## Ni3Cu3Sn2 (No. 25)
r2SCAN results
a-axis lattice constant: 4.265 angstrom
lattice parameter b: 5.376 angstrom
unit-cell edge length c: 4.609 angstrom
density ρ: 9.493 g/cm³
mean nearest-neighbour (NN) spacing: 2.582 angstrom
minimum first-shell distance around Ni: 2.598 angstrom